DFT results

The reaction Ru(tmm)(CO)3 → Ru(tmm)(CO)2* + CO (Ru(tmm)(CO)3 = tricarbonyl(trimethylenemethane)ruthenium) at a full inhibitor layer of 1,2,4-triazole (bound by triazole + OH* → C2H2N3* + H2O; 3.4 per nm²), less one molecule per cell, on amorphous SiO$_2$ with 4.1 OH/nm² (A = 1.45 nm² per cell) was studied in r2SCAN+rVV10 (remark: one patch of a glass that a learned potential made; the slab has a lower form), where its net Bader charge of the reacting O atom at the TS equals -1.67 e, its net Bader charge of the reacting Ru atom at the TS equals 0.84 e and its net Bader charge of the reacting C atom at the TS equals 1.15 e.